Calculated properties

| formula | case | theory | remark | log10 of the rate constant of crossing the barrier in s⁻¹ (from the start of the path, 300 °C) | log10 of the rate constant of crossing the barrier in s⁻¹ (from the start of the path, 400 °C) | log10 of the rate constant of crossing the barrier in s⁻¹ (from the start of the path, 500 °C) |
|---|---|---|---|---|---|---|
| otherwise chlorine-covered germanium (001)-(2×1) surface | reaction CH3* + H* → CH4(g) (recombinative desorption) at the two atoms of one dimer (Ge-CH3 and Ge-H), 2.56 nm² surface cell | transition-state theory on HSE06-D3(BJ)//r2SCAN+rVV10 | r2SCAN+rVV10 missed its lab check on barriers | -6.8 | -3.7 | -1.4 |